DFT results

Formula, Space group, System, Functional, Result
CaB4O7, Pmn21, -, r²SCAN, incompressibility 144 GPa
1T-tantalum diselenide, -, "wavelength: 633, thickness: 10", r²SCAN, CIE 1976 colour parameter b* 23; CIELAB chroma 23; fraction of incident solar radiation absorbed by a flat surface 52 %; luminous transmittance in daylight (10 nm film) 65 %; spectral width of the hyperbolic region 0.35 eV; absolute reflectance anisotropy between polarizations at 633 nm 39 points